Simulation summary

Within LDA, AgSe3 in P4/mmm is found to have a density of states within about 0.2 eV of the Fermi level of 0.416 states/eV per atom and a mean Fermi velocity of 11.11 10⁵ m/s.

In4NAs3 in Amm2 was studied in LDA, where its density of states within about 0.2 eV of the Fermi level equals 0.165 states/eV per atom.

Within PBE, AuAgSn3 in C2 (remark: doubtful) is found to have a density of states within about 0.2 eV of the Fermi level of 0.451 states/eV per atom.

MoNbO4 in Cmmm was studied in LDA, where its density of states within about 0.2 eV of the Fermi level equals 0.582 states/eV per atom.

Within PBE, Sr2AgAuSb2 in P-6m2 (remark: doubtful) is found to have a density of states within about 0.2 eV of the Fermi level of 0.041 states/eV per atom.

TiTaRuCo5 in Pmm2 was studied in PBEsol, where its density of states within about 0.2 eV of the Fermi level equals 1.158 states/eV per atom.

ThHg2 in P63/mmc (-1.2% biaxial strain in the (10-10) plane) was studied in r2SCAN, where its density of states within about 0.2 eV of the Fermi level equals 0.319 states/eV per atom, its energy relative to the unstrained cell equals 3.033 meV/atom and its mean in-plane stress, positive in tension equals -1.513 GPa.

Within PBEsol, Cr3Fe3Ni2C2 in P-4m2 (-0.8% uniaxial strain along [110]) (remark: doubtful) is found to have a density of states within about 0.2 eV of the Fermi level of 1.056 states/eV per atom, a spin polarisation near the Fermi level of -19.39 %, a largest spin moment on one atom of 1.645 μB, an energy relative to the unstrained cell of 0.632 meV/atom and a uniaxial stress, positive in tension of -2.281 GPa.

Nb2CIn MAX phase in P63/mmc was studied in LAK, where its density of states within about 0.2 eV of the Fermi level equals 0.424 states/eV per atom.

Within LAK, NbV in Cmmm (-1.2% biaxial strain in the (010) plane) is found to have a density of states within about 0.2 eV of the Fermi level of 1.428 states/eV per atom, a mean Fermi velocity of 4.252 10⁵ m/s, an energy relative to the unstrained cell of 4.596 meV/atom and a mean in-plane stress, positive in tension of -3.618 GPa.

RuGeO4 in Cmmm was studied in PBEsol, where its density of states within about 0.2 eV of the Fermi level equals 0.567 states/eV per atom.

Within r2SCAN, Y3ScCu4 in Im-3m is found to have a density of states within about 0.2 eV of the Fermi level of 0.601 states/eV per atom.

Within LAK, PtPd2 in I4/mmm is found to have a density of states within about 0.2 eV of the Fermi level of 1.920 states/eV per atom.

Cr2ZrCN2 in I4mm was studied in r2SCAN, where its density of states within about 0.2 eV of the Fermi level equals 0.385 states/eV per atom, its spin polarisation near the Fermi level equals 65.57 % and its largest spin moment on one atom equals 2.847 μB.

ZrTiMoN3 in P3m1 was studied in PBE, where its density of states within about 0.2 eV of the Fermi level equals 0.543 states/eV per atom.

TiNbN2 in P4/mmm (+1.6% biaxial strain in the (110) plane) was studied in PBEsol, where its density of states within about 0.2 eV of the Fermi level equals 0.484 states/eV per atom, its energy relative to the unstrained cell equals 11.32 meV/atom and its mean in-plane stress, positive in tension equals 11.63 GPa.